| compound | symmetry | functional | mixing energy relative to LiNbO₃ and LiTaO₃ in the R-3 structure [meV/atom] |
|---|---|---|---|
| Li₂NbO₆Ta | No. 146 | GGA-PBEsol | 1.035 |